Simulation summary

[MACE-MPA-0 (machine-learned potential)] USn (P63/mmc): B0 = 79 GPa